First-principles data

C2H2/D0_23-ZrAl3(110) (Al-terminated)
functional: rev-vdW-DF2
remark: this method missed its lab check
adsorption energy, with more negative values meaning stronger binding: -2.53 eV
ΔE_form (ref. CH4(g) and H2(g)): 1.98 eV

CH3 adsorbed on Si-terminated PtSi(011) (axes b < a < c) precovered with 3.8 CH2CHCH2 per nm², 1.58 nm² cell
functional: r2SCAN+rVV10//rev-vdW-DF2
remark: the same calculation in rev-vdW-DF2 missed its lab check on clean surfaces
adsorption energy, with more negative values meaning stronger binding: -2.47 eV
shift in adsorption energy vs. the clean surface (positive if weaker): 0.61 eV

MoOCl4 adsorbed on Mo(321) already carrying 7.2 CO adsorbates per square nanometre, 1.11 nm² cell
functional: RPBE//rev-vdW-DF2
remark: the same calculation in rev-vdW-DF2 missed its lab check on clean surfaces; the layer rearranges into a higher form than its reference, and a lower one may exist; it may split as it lands
adsorption energy, with more negative values meaning stronger binding: -2.26 eV
shift in adsorption energy vs. the clean surface (positive if weaker): 2.39 eV

CH2CHCHCH2 adsorbed on Al-terminated Ni2Al3(10-11)
functional: RPBE//rev-vdW-DF2
remark: the same calculation in rev-vdW-DF2 missed its lab check
adsorption energy, with more negative values meaning stronger binding: -1.70 eV
ΔE_form (ref. CH4(g) and H2(g)): 3.37 eV

NH2 adsorbed on fluorinated bixbyite In2O3(111), with 3.4 bridging F per nm², coverage 0.56 per nm², intact
functional: RPBE-D3//r2SCAN+rVV10
remark: not checked against measurements
E_ad (negative values indicate attraction to the surface): -0.91 eV

H2 adsorbed on Si-terminated MnP-type RhSi(011) (axes b < a < c) precovered with 8.8 Cl per nm², 1.58 nm² cell
functional: r2SCAN+rVV10//rev-vdW-DF2
remark: the same calculation in rev-vdW-DF2 missed its lab check on clean surfaces
adsorption energy, with more negative values meaning stronger binding: -0.22 eV

O2 adsorbed on bare Ru(10-10), coverage 1.09 per nm², intact
functional: vdW-DF2
remark: the same calculation in r2SCAN+rVV10 missed its lab check; at best metastable, as a reacted form is lower in r2SCAN+rVV10
E_ad (negative values indicate attraction to the surface): -1.81 eV

CH3-precovered (8.6 nm⁻²), Al-terminated Al3Ti(110) with adsorbed AlH(CH3)2, 1.4 nm² cell
functional: r2SCAN+rVV10//rev-vdW-DF2
remark: the same calculation in rev-vdW-DF2 missed its lab check on clean surfaces; an adsorbed state may be short-lived; the layer has a lower arrangement that the search missed; the layer is metastable
adsorption energy, with more negative values meaning stronger binding: -0.57 eV

H2O2 on the aminated (001) surface of monoclinic HfO2, carrying 3.8 bridging NH2 and 3.8 bridging OH groups per nm², coverage 0.95 per nm², intact
functional: HSE06-D3//r2SCAN+rVV10
remark: not checked against measurements; the surface is metastable, as it has a lower form
E_ad (negative values indicate attraction to the surface): -0.93 eV

OH adsorbed on amorphous Ta2O5 with 4.7 OH per nm², coverage 0.79 per nm², intact
functional: ωB97M-V//r2SCAN+rVV10
remark: not checked against measurements; one small patch, and a learned potential made the glass; the surface is metastable, as it has a lower form; at best metastable, as a reacted form is lower in r2SCAN+rVV10
E_ad (negative values indicate attraction to the surface): -0.97 eV

adsorbed H2O on Rh(111) (cyclopentadienyl precoverage 1.9 nm⁻²), 1.57 nm² cell
functional: optB88-vdW//rev-vdW-DF2
remark: the same calculation in rev-vdW-DF2 missed its lab check on clean surfaces
adsorption energy, with more negative values meaning stronger binding: -0.46 eV

RuCl3 adsorbate on the Al/Ru-terminated RuAl(110) facet
functional: RPBE//rev-vdW-DF2
remark: the same calculation in rev-vdW-DF2 missed its lab check; some starts fell apart, so it may be short-lived
adsorption energy, with more negative values meaning stronger binding: -3.15 eV
formation energy referenced to solid Ru and gas-phase HCl and H2: -0.95 eV

cyclo[CH(SiH3)CHCHCHCH]* on ZrSi2(021), Si termination, indexed with c < a < b
functional: rev-vdW-DF2
remark: this method missed its lab check
adsorption energy, with more negative values meaning stronger binding: -1.35 eV
formation energy w.r.t. SiH4(g) + CH4(g) + H2(g): 4.64 eV

cyclo-CH2CH2CH2CH2CHCH adsorbed on the Si/Ti-terminated Ti5Si3(0001) surface
functional: r2SCAN+rVV10//rev-vdW-DF2
remark: the same calculation in rev-vdW-DF2 missed its lab check; run without spin, with rev-vdW-DF2's change with spin added; the program warned about an electronic state
adsorption energy, with more negative values meaning stronger binding: -1.98 eV
ΔE_form (ref. CH4(g) and H2(g)): 3.93 eV

Zr(NEtMe)4 adsorbed on Si0.5Ge0.5(100), with OH on each dimer's Si and H on its Ge, on alternate sides of the row, coverage 0.41 per nm², intact
functional: RPBE-D3//r2SCAN+rVV10
remark: not checked against measurements; one random arrangement of the alloy; at best metastable, as a reacted form is lower in r2SCAN+rVV10
E_ad (negative values indicate attraction to the surface): -1.01 eV

pyridine adsorbed on AlN(10-10), with one F on each top Al and one H on each top N, coverage 1.08 per nm², intact
functional: rev-vdW-DF2//r2SCAN+rVV10
remark: not checked against measurements
E_ad (negative values indicate attraction to the surface): -0.63 eV

CoCp2 adsorbed on bare Cu(100), coverage 0.99 per nm², intact
functional: r2SCAN+rVV10
remark: this method missed its lab check
E_ad (negative values indicate attraction to the surface): -1.23 eV

SiH4 adsorbed on Si-terminated NbSi2(10-12) precovered with 7.8 CH3 per nm², 1.53 nm² cell
functional: r2SCAN+rVV10//rev-vdW-DF2
remark: the same calculation in rev-vdW-DF2 missed its lab check on clean surfaces; the surface itself rearranges; the layer rearranges into a higher form than its reference, and a lower one may exist; may include a further rebuilding of the surface
adsorption energy, with more negative values meaning stronger binding: -0.28 eV

Cu(hfac)2 adsorbed on Al/Cu-terminated θ-CuAl2(101), hfac: hexafluoroacetylacetonate
functional: rev-vdW-DF2
remark: this method missed its lab check; a bond is so stretched that an adsorbate may be little more than its pieces; some starts fell apart, so it may be short-lived
adsorption energy, with more negative values meaning stronger binding: -3.84 eV
formation energy relative to Cu(s), H2O(g), CH4(g), HF(g) and H2(g): 16.71 eV

SiH2(NEt2)2 adsorbed on bare hexagonal La2O3(0001), coverage 0.62 per nm², intact
functional: r2SCAN+rVV10
remark: not checked against measurements
E_ad (negative values indicate attraction to the surface): -1.95 eV

RuO4 on Ru/Si-terminated CsCl-type RuSi(110) precovered with 4.1 I atoms per square nanometre, 0.97 nm² cell
functional: rev-vdW-DF2
remark: this method missed its lab check on clean surfaces; the surface itself rearranges; the layer rearranges into a higher form than its reference, and a lower one may exist
adsorption energy, with more negative values meaning stronger binding: -3.69 eV
shift in adsorption energy vs. the clean surface (positive if weaker): 1.05 eV

Si3H8 adsorbed on Co/Si-terminated CoSi(100) precovered with 3.2 Me-amd per nm², 1.56 nm² cell, Me-amd: N,N'-dimethylacetamidinate
functional: r2SCAN+rVV10//rev-vdW-DF2
remark: the same calculation in rev-vdW-DF2 missed its lab check on clean surfaces; it may split as it lands; the layer has a lower arrangement that the search missed; the slab's lower magnetic state isn't used
adsorption energy, with more negative values meaning stronger binding: -1.06 eV

CpZr(NMe2)3 adsorbed on clean W(110), coverage 0.88 per nm², intact
functional: vdW-DF2
remark: the same calculation in r2SCAN+rVV10 missed its lab check; partly dissociated, with a bond stretched by over 18%
E_ad (negative values indicate attraction to the surface): -0.83 eV

NH2/F-covered GaN(0001), 3 F per 4 top Ga, coverage 0.95 per nm², intact
functional: RPBE-D3//r2SCAN+rVV10
remark: not checked against measurements; the slab has an unscreened polarization field; a bond of the surface opens
E_ad (negative values indicate attraction to the surface): -1.81 eV